DFT results

tetragonal LaGeSi(100) surface (space group I-4m2), thickness t = 4.3 Å by DFT-PBE -> mean distance to the closest neighbouring atom 2.668 Å, height difference between the highest and lowest nuclei in the film 2.939 Å, minimum nearest-neighbour distance 2.447 Å
TiPdSi2 (space group P21/m), (010) surface, 7.0 Å film by DFT-PBEsol -> average DOS within approximately ±0.2 eV of the Fermi level 0.615 states/eV per atom
orthorhombic WCSe (space group Pmn2_1), freestanding sheet, 1 monolayer by DFT (LDA) (remark: doubtful: it includes the strain energy of another functional's geometry) -> ΔH_f 0.51 eV atom⁻¹
Ca3CdC4O12 (space group P-1) by MACE-MPA-0 (machine-learned potential) -> Debye temperature (elastic) 444.9 K
orthorhombic SnSi2(010) surface (space group Imm2), 6.1-Å-thick slab passivated with hydrogen by HSE06@PBE -> theoretical smallest valence-to-conduction band gap at the same k-point 1.711 eV
rhombohedral ordered In0.6Al0.4P0.8As0.2 (space group R3m) by PBEsol+D3(BJ) -> hole effective mass m_h* harmonically averaged over directions 0.220 m0
cubic RbSbO3 (space group Pm-3m) by SevenNet-0 (machine-learned potential) -> highest Γ-point phonon frequency of the simulation cell 724.2 cm⁻¹
NaCuSe (space group Cmme), neutral Se interstitial, under +0.8% of biaxial strain in the (110) plane, 24-atom cell, from the pure elements by DFT-PBEsol (remark: doubtful: it includes the strain energy of another functional's geometry) -> formation energy 0.80 eV
monoclinic ordered Mg0.375Zn0.625Te (space group Cm) by DFT-PBE -> theoretical energy band gap 1.38 eV
rhombohedral ordered Hg0.5Zn0.5Te(11-20) surface (space group R3m), thickness t = 8.9 Å by DFT (r2SCAN) -> specific surface energy 0.19 J m⁻²
rhombohedral ordered ZnSe0.2Te0.8 (space group R3m), Ag(Zn) center (site 1 of 5), substitution level 1/20 by DFT-PBEsol (remark: doubtful: the moment doesn't fit the electron count, so bands are partly filled on this k-mesh) -> net μ_spin per cell 0.553 μB, maximum atom-resolved spin moment 0.051 μB
monoclinic ordered In0.5Ga0.1Al0.4P (space group Pm) by MACE-MPA-0+D3(BJ) (machine-learned potential) -> K_0 83 GPa
marshite (CuI) by DFT-PBEsol -> lattice parameter a 5.943 Å, crystallographic density D_x 6.027 g/cc, mean distance to the closest neighbouring atom 2.573 Å, average distance between Cu and its 4 nearest neighbours 2.573 Å [experimental value: a = 6.05 Å (zincblende, 298 K), density = 5.71 g/cm³ (marshite, sphalerite type, 299 K, X-ray diffraction)]
RuCuAl4 (space group I422), (100) surface, 12.0 Å film by DFT-PBE -> specific surface energy 1.60 J m⁻²
4H-SiC (space group P63mc), (10-10) surface, 8.0 Å film, hydrogen-capped by DFT-PBE -> centre-to-centre vertical distance between the film's highest and lowest atoms other than hydrogen 7.114 Å, shortest distance between non-H atoms 1.883 Å
BN (space group I-4m2), neutral B-on-N antisite, under -2% of biaxial strain in the (001) plane, 32-atom cell, N-rich by DFT-PBE -> formation energy 10.17 eV